HSE06+D3(BJ) predicts that interstitial oxygen close to the interface of a-Al2O3 on 1L MoS2 (0.4 Å into the monolayer MoS2 from interface 1, bonded to 1 S at charge 0, bonded to 2 Al + 1 H at charge -2) (remark: one site in one model; shallow levels aren't counted; includes a wider rearrangement of the stack; the defect moves or rebonds away from this site) has a stable charge state q for all Fermi levels in the gap of the MoS2 monolayer of 0.00 e.

ωB97M-V/SMD//B3LYP-D4 with no outer waters predicts that the aqueous conversion of [Hg(CH2N5)2(H2O)2] (distorted seesaw, singlet, ligand bound by 2 ring N) to [Hg(CH2N5)2(H2O)] (T-shaped, singlet, ligand bound by 2 ring N) (balanced by liquid water; ligand, in any protonation state: 5-aminotetrazolate) (remark: not checked against measurements) has a Gibbs energy change under standard-state conditions at 25 °C of -3.0 kJ/mol.

HSE06 on r2SCAN+rVV10 geometries predicts that rock salt Zn0.67Mg0.33O with Sc on 4.17% of the cation sites and compensating vacancies on 2.08% of the cation sites (stress-free, one quasi-random Zn29Mg16Sc2O48 cell) (remark: not checked against measurements) has a ΔE_v relative to wurtzite (anion alignment) of 0.09 eV and a conduction band edge position relative to the wurtzite conduction band edge, aligned at the anions of 0.62 eV.

PBEsol on r2SCAN+rVV10 geometries predicts that the Mo(110)/w-Al0.67Sc0.33N(0001)/Mo(110) capacitor in short circuit (8 cation planes thick, ordered alloy with zigzag chains of the rarer cation, bcc Mo strained to fit the film, abrupt single-domain model, with 1 N removed and 1 O added for each outermost cation at its top interface) (remark: not checked against measurements) has a Φ_Bn(P↑) − Φ_Bn(P↓), averaged over both interfaces of -0.34 eV and an E_up − E_down per unit area of -0.91 J m-2.

rev-vdW-DF2//r2SCAN+rVV10 gives the etch step (*O)2SiF2 + NF3(g) → (*O)SiF3 + *ONF2 (NF3 breaking the Si-O back bond) on a-SiO2 with a surface fluorine concentration of 4.1 at./nm² (1.45 nm² slab cell, reaction at the Si with starting bonds of 1.56 and 1.58 Å to F and 1.60 and 1.61 Å to O, of which the 1.61 Å one is cleaved) (remark: not checked against measurements; one patch of a glass that a learned potential made; one site of one small amorphous model; the surface is metastable, as it has a lower form) a binding energy of the reactant to the surface (negative if bound) of -0.25 eV, an energy of reaction (infinitely separated reactants to product) of -0.21 eV and a product energy relative to the separated reactants at the best site found of -0.38 eV.

DFT-r2SCAN predicts that a freestanding 2.95 nm thick membrane with (001) surface orientation, made of niobium arsenide [I41md] (thickness: 20 atomic layers, faces: nonequivalent, top termination: Nb, top-face adsorbate: O (ordered, 8.3 atoms/nm²), T: 300 K, current: in-plane <100> axis of lower conductance, projection: atomic spheres) has a fraction of the ballistic conductance carried by layer 12 from the top (As) of 0.4 %, a fraction of the ballistic conductance carried by layer 13 from the top (Nb) of 4.3 %, a fraction of the ballistic conductance carried by layer 14 from the top (As) of 0.9 %, a fraction of the ballistic conductance carried by layer 15 from the top (Nb) of 6.1 %, a fraction of the ballistic conductance carried by layer 16 from the top (As) of 1.1 % and a fraction of the ballistic conductance carried by layer 17 from the top (Nb) of 7.1 %.

DFT-r2SCAN predicts that an O atom (bonded to 3 In and 1 Zn; 3.21 Å from the defect) at an O vacancy with two H 4.1 and 4.2 Å away (charge 0; as two H on metals; the missing O was bonded to 4 In; the metals nearest to the vacant site are In at 2.3 Å, In at 2.6 Å, In at 2.6 Å, In at 2.8 Å and Zn at 3.0 Å) in amorphous In-Zn oxide (In:Zn = 1:2) (remark: such values missed their lab check; a learned potential made the glass) has a ¹⁷O QCC (C_Q) of 2.57 MHz and a η (EFG) of 0.05.

r2SCAN on HSE06 geometries predicts that Ca on Hf's site next to interstitial Li in monoclinic HfO2 [P21/c] (charge 0, spin 1/2, about C1 symmetry, nucleus: O with 3 Hf at 2.11 to 2.15 Å and 1 O at 2.29 Å, 2.29 Å from the atom with the most spin) (remark: this charge is never the stable one; in a test radical the isotropic part was over 25% off the all-electron value) has an isotropic ¹⁷O HFCC of -72.2 MHz and an A_dip(¹⁷O) (A∥ = A_iso + 2A_dip) of -61.4 MHz.

DFT-HSE06 gives the carbon–vacancy complex (CO–VO) in alpha-alumina (spin-polarized, total moment 0 μB at charge state 0 and 1 μB at charge state -1) (remark: a lower electronic state was found; such energies were too low in their lab check) an E_em^vert (e⁻ capture, initial q = 0) of 1.70 eV, a vertical optical transition energy for electron ionization at q = -1 of 4.51 eV, a vertical emission energy for recombination of a valence band hole with the defect in charge state -1 of 3.61 eV and a Franck-Condon photoionization energy for hole release from charge 0 of 6.41 eV.

DFT-HSE06 gives the magnesium–nitrogen complex (MgHf–NO) in HZO [Pc] (polar orthorhombic phase, Hf and Zr in alternate (001) planes, charge +2, spin 1/2, on the O site with 2 Hf and 1 Zr at a mean 2.11 Å, about C1 symmetry, nucleus: O with 1 N at 1.34 Å, 1 Mg at 2.09 Å, 1 Zr at 2.39 Å and 1 Hf at 2.89 Å, 1.34 Å from the atom with the most spin) a principal component of A(¹⁷O) with the smallest absolute value of 13.1 MHz, a ¹⁷O A-tensor eigenvalue of intermediate magnitude of 15.5 MHz, a ¹⁷O principal hyperfine coupling constant (largest in magnitude) of -95.8 MHz and a core spin-polarisation contribution to A_iso(¹⁷O) of 28.6 MHz.

DFT-HSE06 predicts that an Al vacancy near the interface of pseudomorphic Al0.25Ga0.75N on GaN(0001) (6.1 Å into the Al0.25Ga0.75N from interface 2, the N face, (000-1), of GaN against Al0.25Ga0.75N, at a site bonded to 4 N) (remark: one site in one model; this method missed its lab check) has a Hubbard U of the defect level, U_eff, with q = -1 as the middle charge state of 0.39 eV.

r2SCAN+rVV10 on rescaled rev-vdW-DF2 geometries predicts that an interstitial C atom in the subsurface layers of the Ni/Si-terminated NiSi(010) slab (in the b < a < c setting, C surface density 1.7 atoms/nm², most stable site in the first 2.15 Å below the surface) (remark: the same calculation in rev-vdW-DF2 missed its lab check on pure metals; a host atom moved far off its site) has an absorption energy E_abs (C from gaseous CH4 minus 2 H2, negative values exothermic) of 2.55 eV and an energy relative to the adsorbed state C* of 0.71 eV.

r2SCAN-D4/SMD//B3LYP-D4 predicts that the aqueous cleavage of the Si-N bond of Si(CH3)2(NH2)-NHSiH3 (a cluster model of SiCN) by H3PO4 with H3O⁺ (3 further explicit waters, etchant at 1 mol/L, its parts already together, associative path) (remark: this method missed its lab check; the vibrations don't confirm a saddle) has a Gibbs free energy change at 25 °C from the separated reactants to transition state 1 (Si-O bond-forming step) of -13.1 kJ/mol.

RPBE gives adsorbed Re cluster of size n = 3 on Cu(100) (non-reacted adsorption configuration) (remark: the same calculation in r2SCAN+rVV10 missed its lab check) a total energy difference, heaped or upright configuration minus flat-lying configuration of 0.61 eV.

r2SCAN+rVV10 predicts that one triplet O2 molecule in amorphous GeO2 (at one cell's lowest site, centred 3.07 Å from the nearest atom of the undisturbed glass, closest contact O to O 2.93 Å, at rest) (remark: a learned potential made the glass; the search can miss sites where the gas takes an electron or reacts) has a net charge of the molecule from Bader analysis of -0.02 e, a spin population on the molecule normalised to that of the free molecule of 0.99, an intramolecular bond distance of 1.224 Å, a maximum atomic displacement of the glass of 0.05 Å and a glass deformation energy E_def of 0.01 eV.

DFT-HSE06 predicts that zirconium-site tungsten (WZr) in monoclinic zirconia [P21/c] (charge +1, spin 1/2, about C1 symmetry, nucleus: Zr with 7 O at 2.04 to 2.27 Å, 3.33 Å from the atom with the most spin) (remark: hardly checked against measurements for such a metal; the isotropic part is numerically unsure by about 3 MHz; the isotropic part lacks core polarization) has an isotropic ⁹¹Zr HFCC of -5.38 MHz.

HISS gives near-interface oxygen vacancy in a-HfO2/a-InGa3Zn2O8 (2.0 Å into the a-HfO2 from interface 1) (remark: one site in one model; one charge is only metastable; includes a wider rearrangement of the stack; a lower structure may be missing; the same calculation in HSE06 missed its lab check) a (+2/+1) charge transition level above the a-InGa3Zn2O8 VBM of 7.10 eV and a (+2/0) charge transition level above the a-InGa3Zn2O8 VBM of 5.95 eV.

DD-PBE0 on HSE06 geometries predicts that zirconium-site yttrium (YZr) in zircon (ZrSiO4) (charge +1, spin 1, about C1 symmetry, nucleus: Si with 4 O at 1.60 to 1.66 Å, 3.54 Å from the atom with the most spin) (remark: the isotropic part lacks core polarization) has a ²⁹Si a_iso of 11.7 MHz and a ²⁹Si anisotropic hyperfine parameter b (with A∥ = a + 2b) of -0.52 MHz.

DFT-r2SCAN predicts that an In atom (bonded to 6 O; 3.24 Å from the defect) at two interstitial H from a split H2 (charge 0; as one H on metal and a hydroxyl; the metals nearest to either H are In at 1.7 Å, In at 2.7 Å, In at 2.8 Å, In at 2.9 Å and In at 3.2 Å) in non-crystalline In2O3 (remark: such values missed their lab check, which had only other elements; a learned potential made the glass; includes a lasting rearrangement of the glass) has a ¹¹⁵In C_Q of -279 MHz and a η (EFG) of 0.23.

harmonic transition-state theory on r2SCAN+rVV10//rev-vdW-DF2 gives the decomposition of adsorbed Mo(C6H6)2 to adsorbed Mo(C6H6) and C6H6 over the Mo/N-terminated (001) surface of β-Mo2N (remark: the same calculation in rev-vdW-DF2 missed its lab check on barriers; the path may rise further; a lower path, on which other bonds change too, may exist; only an estimate, as no saddle converged) a log10(k_rev/s⁻¹) at 300 °C, per site at unit coverages of -23.4 and a log10 of the reaction probability per incident gas molecule at 300 °C of 0.0.

DFT-HSE06 predicts that magnesium-site copper (CuMg) in MgZnO2 [Pmc21] (ordered alloy) (remark: this method missed its lab check) has a highest stable charge state of 1 e and a lower end of the stable charge-state range of -1 e.

a mean-field microkinetic model on rev-vdW-DF2 (worse than guessing on published processes) predicts that thermal ALD of HfSi on Si-terminated HfSi(210) (axes b < c < a) from HfCpCl3, then SiHCl3, then H2 (doses: 10 Pa for 2 s then 100 Pa for 10 s then 100 Pa for 10 s, with 5 s purges) (remark: this model missed its lab check; the model has no sink for the precursor's carbon, so any that stays limits growth; some by-products' volatility is assumed; no growth of HfSi, with solid HfC favoured; that may be false, as this functional puts deposition too far uphill; the amount may depend on the film's assumed reach) has a net growth per cycle (GPC) of Hf at 200 °C of 0.00 atoms/nm² and a net growth per cycle (GPC) of Si at 200 °C of 0.00 atoms/nm².

HSE06 on r2SCAN geometries predicts that an In atom (bonded to 6 O; to 5 O without the defect; 3.62 Å from the defect) at interstitial H (charge -1; as a hydroxyl; nearest metals Zn at 2.5 Å, In at 2.6 Å, In at 2.6 Å, Ga at 2.6 Å and In at 2.9 Å) in amorphous In-Ga-Zn oxide (In:Ga:Zn = 3:1:1) (remark: such values missed their lab check, which had only other elements; a learned potential made the glass; metals trap two of the electrons, and in HSE06 such forms are almost never as stable as charge +1; includes a lasting rearrangement of the glass) has a ¹¹⁵In C_Q of 275 MHz.

DD-PBE0 + transition-state theory with r2SCAN prefactors gives interstitial hydrogen in amorphous tin zinc oxide (Sn:Zn = 1:1) (site-averaged) (remark: a learned potential made the glass; not checked against measurements) a log10 of the proton hop rate (s⁻¹) to another O, lowest-barrier hop, charge state +1, 100 °C of 4.9, a log10 of the proton hop rate (s⁻¹) to another O, lowest-barrier hop, charge state +1, 250 °C of 7.2 and a log10 of the proton hop rate (s⁻¹) to another O, lowest-barrier hop, charge state +1, 400 °C of 8.5.